Q: What does DFT (PBEsol) give for rhombohedral CsBaN3O6 (R3, no. 146) (in the unit cell of CsCaN3O6)?
A: The frequency of the lowest Γ-point optical mode (negative values denote imaginary frequencies) is 50.95 cm^-1, the direction-averaged optical dielectric constant is 3.061, the n_avg (long-wavelength limit, mean over directions) is 1.750 and the extraordinary minus ordinary refractive index is 0.076.

Q: What does DFT (PBEsol) give for tetragonal GeHf2SiSb2 (P-4m2, no. 115)?
A: The elastic constant C33 is 231.1 GPa, the elastic constant C44 is 94.21 GPa, the Drude plasma energy ħω_p averaged over directions is 4.440 eV, the intraband plasma frequency ωp (E ∥ ab) is 5.093 eV, the c-axis unscreened plasma energy is 2.696 eV and the direction-averaged resistivity scaling figure of merit (ρ0λ) is 17.81 10⁻¹⁶ Ω m².

Q: What does r2SCAN meta-GGA give for tetragonal Al4As2PSb (I-4, no. 82) (in the unit cell of Ga4As2PSb)?
A: The frequency of the lowest Γ-point optical mode (negative values denote imaginary frequencies) is 100.1 cm^-1.

Task: estimate the SevenNet-0 (machine-learned potential) result for tetragonal Pd5PtSn2 (I4/mmm, no. 139).
Answer: atomic volume 16.6 A^3/atom